First-principles data

Formula	Case	Functional	Remark	Molecular ΔE_ads (negative for binding) [eV]
bare C54-TiSi2(001)	tetrakis(dimethylamido)hafnium adsorbed on a full inhibitor layer of butanal (bound by butanal → C4H7O* + H*; 3.8 per nm²), 1.57 nm² cell	r2SCAN+rVV10	not checked against measurements; the inhibitors move aside, over an unknown barrier; the slab has a lower form	-0.99
amorphous SiO2 with 4.1 OH/nm²	MoCl5 adsorbed on a full inhibitor layer of phenylphosphonic acid (bound by PhPO3H2 + OH* → PC6H6O3* + H2O; 3.4 per nm²), surface cell area 1.45 nm²	HSE06-D3(BJ)//r2SCAN+rVV10	not checked against measurements; one patch of a glass that a learned potential made; the slab has a lower form	-0.76
amorphous Si3N4 film surface with NH2 and NH site densities of 4.3 and 4.3 nm⁻², respectively	Mo(CO)6 adsorbed on a full inhibitor layer of butanoic acid (bound by nPrCOOH + NH2* → C4H7O2* + NH3; 4.3 per nm²), surface cell area 1.16 nm²	rev-vdW-DF2//r2SCAN+rVV10	not checked against measurements; one patch of a glass that a learned potential made; the slab has a lower form	-0.39
bare TiN(100)	tricarbonyl(trimethylenemethane)ruthenium adsorbed on a full inhibitor layer of thiophene (bound by thiophene → C4H3S* + ½ H2; 3.9 per nm²), less one molecule per cell,, 1.78 nm² cell	rev-vdW-DF2//r2SCAN+rVV10	not checked against measurements	-0.95